B-doped silica glass with B/Si = 4/15 (simulated as Si₃₀B₈O₇₂), reaction Si-O + NH3 → Si-NH2 + H-O of one molecule with one Si-O bond, at one 1.63 Å bond picked for a low transition state and for a low product, with the attacked Si bonded to 4 O, and the leaving O to 1 B and 1 Si at an angle of 137° to the bond | r²SCAN+rVV10 (remark: not checked against measurements; the glass is a bond-switching model) | energy of the pre-reaction complex relative to the gas-phase molecule and the bare glass -0.30 eV